Simulation summary

Task: estimate the r2SCAN ΔSCF result for a Zn atom (neighbours O at 1.99, 2.00, 2.05 and 2.05 Å; nearest metal Zn at 2.94 Å) in amorphous InGaZnO$_{4}$ cooled from the melt at 270 K/ps (pristine structure from quench run 4) (remark: not checked against measurements; a learned potential made the glass).
Answer: E$_{B}$(Zn 2p) − ⟨E$_{B}$(Zn 2p, defect-free film)⟩ 0.10 eV